With r²SCAN, we obtain for ordered PbSe0.8Te0.2 in Immm, No. 71 a hole effective mass mh* harmonically averaged over directions of 0.130 m_0.

Calculations on the (10-11) surface plane of Ta2W2Mo in R-3m, No. 166 (film thickness 11.3 Å) with OFR2 yield a D(E) averaged from about 0.2 eV below to about 0.2 eV above EF of 0.826 states/eV per atom.

Calculations on an atomically thin sheet of SbS2 in C2/m, No. 12 (2L) with optB88-vdW yield an ionisation energy of 5.03 eV.

With DFT-LDA, we obtain for the (110) surface plane of Nb2CN in Cmc21, No. 36 (film thickness 12.4 Å) a D(E) averaged from about 0.2 eV below to about 0.2 eV above EF of 0.529 states/eV per atom.

With HSE, we obtain for an atomically thin sheet of CoS2O6F2 in P-3, No. 147 (1L) an electron affinity χ of 3.28 eV.

With r²SCAN, we obtain for a neutral La antisite on the Ru site (La_{Ru}) (next to 3 In and 6 La) in LaRuIn in P31m, No. 157 (supercell of 27 atoms) an average outward displacement of the defect's nearest neighbors of 0.197 Å and a maximum change in position of a host atom of 0.724 Å.

With r²SCAN, we obtain for a (001)-cut slab of SrCuSn2 (thickness of about 9 Å, with substitution of the outermost Sn by Pb) a WF of 3.80 eV.

With GGA-PBEsol, we obtain for a neutral Y-site vacancy (V_{Y}) (3-fold site) in Y8CTe3S3 in R-3m, No. 166 (supercell of 30 atoms) a D(E) averaged from about 0.4 eV below to about 0.4 eV above EF of 0.526 states/eV per atom.

With HSE, we obtain for an atomically thin sheet of CrSeI in Pmmn, No. 59 (2L) a magnetic moment per atom of 1.00 μ_B/atom.

With HSE, we obtain for the (010) surface plane of anticotunnite Mg2Si (film thickness 8.3 Å) (remark: doubtful) an electron affinity χ of 3.62 eV.

With HSE, we obtain for a neutral Al vacancy in Hf3RhCo2Al3 in P31m (27-atom cell, from the pure elements) (remark: doubtful: it includes the strain energy of another functional's geometry) a defect formation enthalpy ΔHf of 2.53 eV.

With r²SCAN, we obtain for Pd3TeSe3 in Cm, No. 8 a D(E) averaged from about 0.4 eV below to about 0.4 eV above EF of 0.484 states/eV per atom, a Voigt–Reuss–Hill shear modulus of 22.87 GPa, a VRH Young's modulus of 62.28 GPa, a ΔE_mix vs. C2/m Pd3Te4 and C2/m Pd3Se4 of 9.999 meV atom⁻¹, a νH of 0.362 and a longitudinal sound speed in the polycrystalline material of 3.680 km s⁻¹.

Calculations on an atomically thin sheet of ScTl5S4 in C2/m, No. 12 (2L) with rVV10 yield an electron affinity χ of 3.98 eV.

With HSE, we obtain for P substituting for Cd in Cu2CdSnTe4 in I-42m (1 in 4) a calculated gap between the highest occupied and lowest unoccupied levels of 0.000 eV.

With GGA-PBEsol, we obtain for Ir substituting for Hf (Ir_{Hf}) in Co2HfSi2 in I4/mmm, No. 139 (on 1 of 5 sublattice sites) a D(E) averaged from about 0.4 eV below to about 0.4 eV above EF of 0.570 states/eV per atom.

Calculations on a (110)-cut slab of TiW2Mn (thickness of about 9 Å, with substitution of the outermost Ti by Zr) with GGA-PBEsol yield a degree of spin polarisation around EF of -3.54 %.

Calculations on Mg3ZrIr4 in P4/mmm with HSE12s yield a D(E) averaged from about 0.4 eV below to about 0.4 eV above EF of 0.285 states/eV per atom.

Calculations on the (101) surface plane of Ti3RuZn2 in P4/mmm, No. 123 (film thickness 8.8 Å) with r²SCAN yield a D(E) averaged from about 0.2 eV below to about 0.2 eV above EF of 0.770 states/eV per atom.

With SevenNet-0+D3(BJ) (machine-learned potential), we obtain for a neutral Hf-site vacancy (v_{Hf}) in Hf2VSnS8 in P2/m, No. 10 (pure-element reservoirs, 36-atom supercell) (remark: doubtful) a defect formation enthalpy ΔHf of 7.13 eV.

With HSE, we obtain for the (110) surface of Pb5STe4 in C2/m (8.5 Å film) a calculated energy band gap of 1.40 eV.

With GGA-PBEsol, we obtain for neutral interstitial Li (Li_{i}) in RbCuCl3 in C2/c, No. 15 (pure-element reservoirs, 40-atom supercell) (remark: doubtful: the cell, or its vacuum, may be too small for this result) a defect formation enthalpy ΔHf of -2.84 eV.

With r2SCANh, we obtain for N substituting for As (N_{As}) in Al6P5As in C222, No. 21 (on 1 of 6 sublattice sites) a calculated widest band gap in the vicinity of the Fermi level of 2.284 eV and a calculated gap between the highest occupied and lowest unoccupied levels of 2.284 eV.

With GGA-PBEsol, we obtain for Ga substituting for Fe (Ga_{Fe}) in L12-ordered Fe3Pt (on 1 of 24 sublattice sites) a ΔE_sub of -1.01 eV.

Calculations on U2Ir2Sn in P4/mbm with HISS yield a magnetic moment per atom of 0.87 μ_B/atom.